Within HISS, a near-interface Ga vacancy in an a-SiO2/a-InGaZnO4 stack (z = 2.6 Å into amorphous InGaZnO4, with z = 0 at interface 1) (remark: one site in one model; shallow levels aren't counted; the defect moves or rebonds away from this site; includes a wider rearrangement of the stack) is found to have an equilibrium trap charge state with EF at Ev of a-InGaZnO4 of 3 e and a q(EF = E_CBM), a-InGaZnO4 of -3 e.
Within PBEsol on HSE06 geometries, an Ag_Si center in 4H-carborundum (4H polytype, charge 0, spin 3/2, on the hexagonal site of Si, about C3v symmetry, nucleus: Si with 4 C at 1.88 to 1.89 Å, 6.18 Å from the atom with the most spin, mean of 3 alike) is found to have an integrated spin magnetization in the atom's Voronoi volume of 0.005 electrons.